crystal  case  method  remark  0 K thermochemical limit for the reaction [eV]
dissociative ionization of gas-phase SiClBrI2 by electron impact to give SiClI2⁺ + Br + 2e⁻  -  ωB97M-V//ωB97X-D3(BJ)  not checked against measurements  11.03
electron-impact ion-pair formation from gas-phase PO2H giving P(O)H⁺ and O⁻  -  PBE0-D3(BJ)//ωB97X-D3(BJ)  not checked against measurements  14.62
the gas-phase dissociative electron attachment e⁻ + TMDSO → CH3SiH(O)CH3⁻ + SiHMe2  parent molecule: 1,1,3,3-tetramethyldisiloxane  CCSD(T)//ωB97X-D3(BJ)  not checked against measurements  2.73
dissociative (e,2e) reaction of gas-phase SiH3I leading to neutral SiH3 and the I⁺ ion  -  PBE0-D3(BJ)//ωB97X-D3(BJ)  not checked against measurements  13.47
dissociative ionization of gas-phase InHBr by electron impact to give InH⁺ + Br + 2e⁻  -  B2GP-PLYP-D3(BJ)//ωB97X-D3(BJ)  not checked against measurements  10.14
gas-phase dissociative ionization e⁻ + GeMe3(NSi2H6) → GeMe2(NSi2H6)⁺ + CH3 + 2 e⁻  -  ωB97M-V//ωB97X-D3(BJ)  not checked against measurements  9.50
the gas-phase ion-pair formation e⁻ + SbFCl2 → SbCl2⁺ + F⁻ + e⁻  -  PBE0-D3(BJ)//ωB97X-D3(BJ)  not checked against measurements  9.59
gas-phase dissociative electron attachment e⁻ + Pt(CO)2(CNMe) → Pt(CO)2 + CNMe⁻ (as loosely held pieces)  CNMe: methyl isocyanide  B2GP-PLYP-D3(BJ)//ωB97X-D3(BJ)  not checked against measurements  1.43